Calculations on a (010)-oriented film of Ni1 Yb1 (around 10 Å in thickness) with hybrid DFT (HSE06) (remark: 4f levels left out) yield a calculated band gap Eg of 0.00 eV.
With GAM, we obtain for hexagonal Co1 Na6 Se4 [P63mc] a highest spin moment of any atom of 2.236 μB.
Calculations on a neutral La vacancy (V_La) in tetragonal B1 C2 La1 Y1 [I4mm] (cell size N_atoms = 25) with SCAN+rVV10 yield an electronic density of states near the Fermi level (within about 0.4 eV) of 0.228 states/eV per atom.
Calculations on the (110) cubic Al1 Pt1 Ru1 Zn1 surface [F-43m] (12.7-Å-thick slab) with DFT (PBEsol) yield an E_surf of 2.17 J/m2.
Calculations on neutral antisite Ca on the La sublattice (Ca_La) in rhombohedral Ag4 Ba1 Ca2 La1 [R-3m] (cell size N_atoms = 32) with r2SCAN+D3(BJ)-ATM yield an electronic density of states near the Fermi level (within about 0.4 eV) of 0.671 states/eV per atom.
Calculations on the (110) cubic Ir1 Mn1 Nb1 Ru1 surface [F-43m] (6.5-Å-thick slab) with hybrid DFT (HSE06) (remark: doubtful: it includes the strain energy of another functional's geometry) yield an E_surf of 2.67 J/m2.
With hybrid DFT (HSE06), we obtain for the (101) D8m V5Si3 surface (6.3-Å-thick slab) (remark: doubtful: it includes the strain energy of another functional's geometry) an E_surf of 2.55 J/m2.
Calculations on the (100) orthorhombic Ge2 Pt3 Si1 Ti3 surface [Imm2] (6.2-Å-thick slab) with WC (remark: doubtful: it includes the strain energy of another functional's geometry) yield an E_surf of 2.28 J/m2.
With optPBE-vdW, we obtain for a neutral Zn vacancy (V_Zn) in hexagonal Hf5 Sb3 Zn1 [P63/mcm] (36-atom cell, chemical potentials of the pure elements) (remark: doubtful: it includes the strain energy of another functional's geometry) an E_form of 1.22 eV.
Calculations on the (100) orthorhombic Bi1 P1 Sr2 Zn1 surface [Cmc21] (8.8-Å-thick slab) with DFT (r2SCAN) yield an ionization potential (IP) of 3.51 eV.
Calculations on a neutral As vacancy in a sheet of AsP (32-atom cell, P-rich) with DFT (PBEsol) (remark: doubtful: a missing or small moment may come from starting with too little spin, or none) yield an E_form of 2.85 eV.
With DFT (r2SCAN), we obtain for C at the Se position (C_Se) in tetragonal Pb1 Se2 [I4/mcm] (25% C doping) a calculated energy separation between the highest filled and lowest empty states of 0.000 eV.